Simulation summary

| crystal | space group | case | functional | remark | result |
|---|---|---|---|---|---|
| tetragonal In1 Ir1 Rh1 Ti1 | I-4m2 | niobium substituting for titanium (Nb_{Ti}), 1 in 8 | r2SCAN meta-GGA | - | near-Fermi-level density of states (DOS, window half-width ≈ 0.4 eV) 0.350 states/eV per atom |
| CsCl-type RuAl | - | rhenium substituting for aluminum (Re_{Al}), 1 in 16 | AM05 | - | near-Fermi-level density of states (DOS, window half-width ≈ 0.4 eV) 0.688 states/eV per atom |
| tetragonal Ni1 P2 Zr1 | P4/nmm | sulfur substituting for phosphorus (S_{P}) (8-fold site), 1 in 16 | DFT (PBEsol) | - | near-Fermi-level density of states (DOS, window half-width ≈ 0.4 eV) 0.486 states/eV per atom |
| monoclinic Ag2 Co5 Ni1 | Cm | gold substituting for silver (Au_{Ag}) (next to 2 Ag and 11 Co), 1 in 6 | HSE06 hybrid DFT | doubtful: the cells may be in different spin or electronic states, so their differences needn't come from the stated change | near-Fermi-level density of states (DOS, window half-width ≈ 0.4 eV) 0.256 states/eV per atom; spin polarization P close to the Fermi level -20.92 %; total spin magnetic moment of the cell 31.89 Bohr magnetons; largest single-site spin moment (m_max) 2.154 Bohr magnetons |
| orthorhombic Ge3 Mo1 Ni2 | Pmc21 | - | r2SCAN meta-GGA | - | near-Fermi-level density of states (DOS, window half-width ≈ 0.4 eV) 0.298 states/eV per atom |
| trigonal Nb2 Ru1 | P-3m1 | neutral missing niobium atom (v_{Nb}) (next to 2 Nb and 6 Ru), 54-atom cell | r2SCAN+SOC | - | near-Fermi-level density of states (DOS, window half-width ≈ 0.4 eV) 0.561 states/eV per atom |
| rhombohedral ordered Ta1.5Nb1.5Pt | R32 | - | DFT (PBEsol) | - | near-Fermi-level density of states (DOS, window half-width ≈ 0.4 eV) 1.024 states/eV per atom |
| trigonal Ga3 Mg3 Pd1 Pt2 | P31m | neutral antisite gallium on the platinum sublattice (Ga_{Pt}), 27-atom cell | rVV10 | - | near-Fermi-level density of states (DOS, window half-width ≈ 0.4 eV) 0.348 states/eV per atom |
| tetragonal Al3 Mo1 Sc4 | I4/mmm | neutral missing scandium atom (v_{Sc}), 32-atom cell | v2-sregTM | - | near-Fermi-level density of states (DOS, window half-width ≈ 0.4 eV) 0.731 states/eV per atom |
| W2Mo2CrC5 | Amm2 | B substituting for C (site 4 of 5), 1 in 25 | r2SCAN meta-GGA | - | near-Fermi-level density of states (DOS, window half-width ≈ 0.4 eV) 0.244 states/eV per atom |
| TaV2W3 | P4/mmm | Mo substituting for W (next to 8 V and 6 W), 1 in 12 | HISS | - | near-Fermi-level density of states (DOS, window half-width ≈ 0.4 eV) 0.693 states/eV per atom |
| cubic Ag5 Al4 Ni3 Ti4 | P-43m | - | HSE06 hybrid DFT | - | near-Fermi-level density of states (DOS, window half-width ≈ 0.4 eV) 0.334 states/eV per atom; alloy formation enthalpy from the Fm-3m parent compounds TiAg2Al and TiNi2Al 47.86 meV atom⁻¹ |
| tetragonal In1 Mo1 Nb14 | P4/mmm | vanadium substituting for niobium (site 2 of 5), 1 in 28 | r2SCAN meta-GGA | - | near-Fermi-level density of states (DOS, window half-width ≈ 0.4 eV) 1.059 states/eV per atom |
| tetragonal Hf1 Rh2 Y2 | P4/mbm | neutral missing rhodium atom (v_{Rh}), 30-atom cell | AM05 | - | near-Fermi-level density of states (DOS, window half-width ≈ 0.4 eV) 0.821 states/eV per atom |
| tetragonal Ag2 Au2 Sr1 | I4/mmm | lithium substituting for silver (Li_{Ag}), 1 in 10 | rev-vdW-DF2 | - | near-Fermi-level density of states (DOS, window half-width ≈ 0.4 eV) 0.334 states/eV per atom |
| orthorhombic As1 B1 In1 P1 | Pmm2 | neutral missing boron atom (v_{B}), 32-atom cell | r2SCAN+D3(BJ)-ATM+SOC | - | near-Fermi-level density of states (DOS, window half-width ≈ 0.4 eV) 0.243 states/eV per atom |
| trigonal Al2 C4 W3 Zr3 | P-3m1 | manganese substituting for tungsten (Mn_{W}) (6-fold site), 1 in 12 | r2SCAN meta-GGA | - | near-Fermi-level density of states (DOS, window half-width ≈ 0.4 eV) 0.346 states/eV per atom; spin polarization P close to the Fermi level 5.53 %; total spin magnetic moment of the cell 2.917 Bohr magnetons; largest single-site spin moment (m_max) 2.881 Bohr magnetons |
| tetragonal Cu3 Ni1 | I4/mmm | palladium substituting for nickel (Pd_{Ni}), 1 in 8 | HSE06 hybrid DFT | - | near-Fermi-level density of states (DOS, window half-width ≈ 0.4 eV) 0.285 states/eV per atom |
| tetragonal S1 Zr1 | P4/nmm | lithium substituting for zirconium (Li_{Zr}), 6.25% Li | HSE12s | - | near-Fermi-level density of states (DOS, window half-width ≈ 0.4 eV) 0.432 states/eV per atom |
| hexagonal S1 Ti1 | P-6m2 | aluminum substituting for titanium (Al_{Ti}), 1 in 18 | GFN1-xTB (tight binding) | - | near-Fermi-level density of states (DOS, window half-width ≈ 0.4 eV) 2.679 states/eV per atom |
| A15 Nb3Sn | Pm-3n | In substituting for Sn, 1 in 8 | r2SCAN meta-GGA | - | near-Fermi-level density of states (DOS, window half-width ≈ 0.4 eV) 1.114 states/eV per atom |
| A15 Ta3Sn | - | germanium substituting for tin (Ge_{Sn}), 1 in 8 | r2SCAN meta-GGA | - | near-Fermi-level density of states (DOS, window half-width ≈ 0.4 eV) 0.905 states/eV per atom |
| trigonal Ge1 Ta1 Ti1 | P31m | neutral missing tantalum atom (v_{Ta}), 27-atom cell | optB88-vdW | - | near-Fermi-level density of states (DOS, window half-width ≈ 0.4 eV) 0.628 states/eV per atom |
| cubic Au1 In2 | Fm-3m | vanadium substituting for gold, 1 in 8 | DFT-LDA | - | near-Fermi-level density of states (DOS, window half-width ≈ 0.4 eV) 0.451 states/eV per atom; spin polarization P close to the Fermi level 3.72 %; total spin magnetic moment of the cell 2.192 Bohr magnetons; largest single-site spin moment (m_max) 1.804 Bohr magnetons |